First-principles data

| Crystal | Space group | System | Method | Result |
|---|---|---|---|---|
| BSbO4 | I-4 | - | r2SCAN | volume 13.1 Å3/atom |
| InAl₃P₂Sb₂ | Pmm2 | - | PBE | volume 26.5 Å3/atom |
| Nb2Se3Te | P3m1 | - | PBE+D3(BJ) | E_form -0.75 eV/atom |
| MoOs | P6̄m2 | (112̄0) face, 5.5 Å thick | PBEsol | work function Φ 4.55 eV |
| PbSiGe₂ | R3m | - | PBEsol | a-axis lattice constant 4.168 angstrom; cell parameter along the c axis 20.78 angstrom; mass density 6.065 g/cc; average nearest-neighbor distance 2.484 angstrom; minimum distance between any two atoms 2.392 angstrom |
| AuPt | P4/mmm | (110) face, 7.9 Å thick | PBEsol | density of states within about 0.2 eV of the Fermi energy 0.840 states/eV per atom |
| wurtzite MgTe | P63mc | I substituting for Te, 1 in 18 | PBEsol | a-axis lattice constant 4.611 angstrom; cell parameter along the c axis 7.326 angstrom; mean dopant–neighbour distance over the 4 closest atoms 2.998 angstrom; lattice volume change on a per-atom basis 0.934 % |
| GaAl₅P₄Sb₂ | P1 | - | r2SCAN | a-axis lattice constant 4.018 angstrom; b lattice parameter 6.630 angstrom; cell parameter along the c axis 10.64 angstrom |
| Ga2AlAs3 | - | (11-20) film, about 8 Å thick ({110} on the underlying cubic axes), with Sb for the outermost As | r2SCAN | ionization potential (IP) 4.74 eV |
| WSe₂ | P6₃/mmc | vanadium atom occupying a tungsten lattice site, (0001)-oriented, in-plane biaxial strain of -4.5%, 1 of 8 sites doped | PBE+D3(BJ) | a-axis lattice constant 3.133 angstrom; cell parameter along the c axis 12.93 angstrom; mean dopant–neighbour distance over the 6 closest atoms 2.457 angstrom; lattice volume change on a per-atom basis -0.707 % |
| δ-AuSn | P63/mmc | (10-10) surface, 15.0 Å film | PBEsol | density of states within about 0.2 eV of the Fermi energy 0.424 states/eV per atom |
| HgZnSeTe | Pmm2 | As substituting for Te, 1 in 8 | PBE | b lattice parameter 4.360 angstrom; mean dopant–neighbour distance over the 4 closest atoms 2.518 angstrom; lattice volume change on a per-atom basis -1.808 % |
| Ta2Mo | Fmmm | (001) surface, 13.6 Å film | PBE | average nearest-neighbor distance 2.703 angstrom; distance between the top and bottom atomic planes of the slab 11.08 angstrom; minimum distance between any two atoms 2.676 angstrom |
| Pt3Se4Te2 | C2/m | (010) surface, 5.8 Å film | LDA | work function Φ 5.57 eV |
| TaNb₂N₃ | - | thin film exposing the (101̄0) face, ~7 Å thick ({11-20} of the parent hexagonal lattice) | PBE | a-axis lattice constant 5.123 angstrom; b lattice parameter 8.664 angstrom; average nearest-neighbor distance 2.146 angstrom; separation of the outermost nuclei along the surface normal 5.750 angstrom |
| Ge₇Si₃ | R3m | - | GFN1-xTB (tight binding) | bulk modulus K 74 GPa |